FeSc3O6 in Cm | HSE06 | calculated band gap: 4.49 eV